Computed values

GaAuSe2 [I222], lattice fixed to that of TlGaSe2 by DFT (PBE) => ⟨d_NN⟩ 2.618 Å, mean first-shell distance ⟨R⟩ for the Au site 3.217 Å
hafnium(IV) oxide [C2/m], lattice fixed to that of TiO2 by DFT (PBE) => ⟨d_NN⟩ 1.912 Å, mean first-shell distance ⟨R⟩ for the Hf site 1.985 Å
TiSi2C3 [P3m1], +3% [0001] uniaxial strain, lateral dimensions fixed by DFT (PBE) => ⟨d_NN⟩ 1.946 Å, shortest C nearest-neighbour distance 1.911 Å, longest C–X distance (X = first-shell neighbor) 2.149 Å
Mn4WVCr2 [R-3m], under biaxial strain of +2.25% in the (0001) plane, other dimensions fixed by DFT (PBEsol) => ⟨d_NN⟩ 2.419 Å, shortest V nearest-neighbour distance 2.437 Å, longest V–X distance (X = first-shell neighbor) 2.500 Å
Ge2TiSbTe5 [P3m1], -3% uniaxial strain along [11-20], other dimensions held by rev-vdW-DF2 => ⟨d_NN⟩ 2.853 Å, shortest Te nearest-neighbour distance 2.804 Å, longest Te–X distance (X = first-shell neighbor) 3.082 Å
W6BaO18 [P6mm], under biaxial strain of +3% in the (0001) plane, other dimensions fixed by DFT (PBEsol) => ⟨d_NN⟩ 1.966 Å, shortest O nearest-neighbour distance 1.889 Å, longest O–X distance (X = first-shell neighbor) 1.975 Å
GaSe, sheet, +2.25% biaxial strain in its plane by r2SCAN meta-GGA => ⟨d_NN⟩ 2.466 Å, out-of-plane distance between the outermost atoms 4.681 Å, shortest Ga nearest-neighbour distance 2.443 Å, longest Ga–X distance (X = first-shell neighbor) 2.490 Å
AlScN2 [P3m1], lattice fixed to that of InAlN2 by DFT (PBEsol) => ⟨d_NN⟩ 1.983 Å, average Sc-site bond length (4 nearest neighbors) 2.088 Å
VMoSi4 [F222], on the lattice of TiMoSi4 by DFT (PBEsol) => ⟨d_NN⟩ 2.508 Å, average V-site bond length (14 nearest neighbors) 2.790 Å
Ga4Zn3Mg3N8 [C2], lattice fixed to that of Mg3Zn3Al4N8 by r2SCAN meta-GGA => ⟨d_NN⟩ 1.959 Å, average Ga-site bond length (4 nearest neighbors) 1.956 Å
Ni3CoGe8 [P4/mmm], lattice fixed to that of CoNi3Si8 by DFT-LDA => ⟨d_NN⟩ 2.299 Å, mean first-shell distance ⟨R⟩ for the Ge site 2.459 Å
Zr3LaSi4 [Pm], under biaxial strain of -2.25% in the (001) plane, other dimensions fixed by r2SCAN meta-GGA => ⟨d_NN⟩ 2.594 Å, shortest Si nearest-neighbour distance 2.414 Å, longest Si–X distance (X = first-shell neighbor) 3.149 Å
Zr2Au [I4/mmm], lattice fixed to that of CuZr2 by DFT (PBE) => ⟨d_NN⟩ 2.908 Å, average Au-site bond length (12 nearest neighbors) 3.017 Å
CuAu-ordered GaInSb2 [P-4m2], under biaxial strain of +1% in the (001) plane, other dimensions fixed by DFT-LDA => ⟨d_NN⟩ 2.691 Å, shortest Ga nearest-neighbour distance 2.661 Å, longest Ga–X distance (X = first-shell neighbor) 2.661 Å
GaIn3Se2S2 [P3m1], under biaxial strain of +4.5% in the (0001) plane, other dimensions fixed by PBE+D3(BJ) => ⟨d_NN⟩ 2.604 Å, shortest S nearest-neighbour distance 2.499 Å, longest S–X distance (X = first-shell neighbor) 2.580 Å
MoWSeSTe2 [P3m1], +1.6% [11-20] uniaxial strain, lateral dimensions fixed by rev-vdW-DF2 => ⟨d_NN⟩ 2.573 Å, shortest Mo nearest-neighbour distance 2.442 Å, longest Mo–X distance (X = first-shell neighbor) 2.734 Å
AuNaH2O2 [Pm], lattice fixed to that of NaAgH2O2 by DFT (PBEsol) => ⟨d_NN⟩ 1.424 Å, average Au-site bond length (10 nearest neighbors) 2.504 Å
HgTe [P3221], -2.25% uniaxial strain along [1-100], other dimensions held by DFT (PBEsol) => ⟨d_NN⟩ 2.743 Å, shortest Hg nearest-neighbour distance 2.741 Å, longest Hg–X distance (X = first-shell neighbor) 3.088 Å
AlBiFe2O6 [R3], +1.5% uniaxial strain along [0001], other dimensions held by DFT (PBEsol) => ⟨d_NN⟩ 1.970 Å, shortest O nearest-neighbour distance 1.915 Å, longest O–X distance (X = first-shell neighbor) 2.131 Å
Y3Sc3InN7 [R3m], +3% uniaxial strain along [0001], other dimensions held by DFT (PBE) => ⟨d_NN⟩ 2.366 Å, shortest In nearest-neighbour distance 2.390 Å, longest In–X distance (X = first-shell neighbor) 2.390 Å
Pb5STe4 [I4/mmm], under biaxial strain of +1.5% in the (001) plane, other dimensions fixed by DFT (PBE) => ⟨d_NN⟩ 3.154 Å, shortest Pb nearest-neighbour distance 2.979 Å, longest Pb–X distance (X = first-shell neighbor) 3.395 Å
manganese disulphide [Pa-3], -2.25% [111] uniaxial strain, lateral dimensions fixed by DFT (PBEsol) => ⟨d_NN⟩ 2.232 Å, shortest Mn nearest-neighbour distance 2.235 Å, longest Mn–X distance (X = first-shell neighbor) 2.261 Å
elemental bismuth-IV [Cmce], under biaxial strain of +1% in the (001) plane, other dimensions fixed by DFT (PBE) => ⟨d_NN⟩ 3.325 Å, shortest Bi nearest-neighbour distance 3.315 Å, longest Bi–X distance (X = first-shell neighbor) 3.844 Å
AuZr3 [Pm-3n], lattice fixed to that of Ta3Au by DFT (PBE) => ⟨d_NN⟩ 2.697 Å, average Zr-site bond length (14 nearest neighbors) 3.044 Å
Mo3SSe3Te2, freestanding sheet, both in-plane lattice constants changed by -0.5% by DFT (PBEsol) => ⟨d_NN⟩ 2.511 Å, out-of-plane distance between the outermost atoms 3.707 Å, shortest Te nearest-neighbour distance 2.686 Å, longest Te–X distance (X = first-shell neighbor) 2.702 Å
CuTi [R-3m], lattice fixed to that of TiAl by DFT (PBEsol) => ⟨d_NN⟩ 2.844 Å, average Cu-site bond length (12 nearest neighbors) 2.846 Å
Cu3In5Sn3Sb [Amm2], on the lattice of Au3In5Sn3Sb by DFT (PBEsol) => ⟨d_NN⟩ 2.812 Å, average Cu-site bond length (8 nearest neighbors) 2.847 Å
W3Mo [P2/m], +1.5% shear strain between [001] and [010] by DFT (PBEsol) => ⟨d_NN⟩ 2.712 Å, shortest Mo nearest-neighbour distance 2.711 Å, longest Mo–X distance (X = first-shell neighbor) 2.747 Å
vanadium(IV) oxide [P42/mnm], lattice fixed to that of NbO2 by DFT (PBE) => ⟨d_NN⟩ 1.950 Å, average V-site bond length (6 nearest neighbors) 2.035 Å
NiK2O2 [I4/mmm], under biaxial strain of -3% in the (001) plane, other dimensions fixed by DFT (PBEsol) => ⟨d_NN⟩ 2.086 Å, shortest O nearest-neighbour distance 1.682 Å, longest O–X distance (X = first-shell neighbor) 1.682 Å
CoPt2MnB2 [Cm], under biaxial strain of +3.6% in the (001) plane, other dimensions fixed by DFT (PBEsol) => ⟨d_NN⟩ 2.129 Å, shortest B nearest-neighbour distance 1.945 Å, longest B–X distance (X = first-shell neighbor) 1.945 Å
Al4AsPSe3 [P-6m2], lattice fixed to that of Al4AsPS3 by DFT (PBE) => ⟨d_NN⟩ 2.420 Å, average Se-site bond length (4 nearest neighbors) 2.438 Å